Calculations on Ru at the Mo(110)/TiN(001) coincidence interface (areal solute density 1/0.84 nm⁻², commensurate 12:10 surface cells, θ = 26.2°, ε(TiN) = -1.9%, -4.1%) with r²SCAN (remark: this method missed its lab check; an idealized interface, with no sites tried inside the TiN; the fracture surfaces are metastable) yield a Rice-Wang ΔW_sep per solute, solute retained on the cleaved TiN surface (< 0 embrittling) of 3.39 eV and a change in Griffith work of interfacial separation due to the solute, per unit area, solute on the TiN free surface after cleavage of 0.64 J/m2.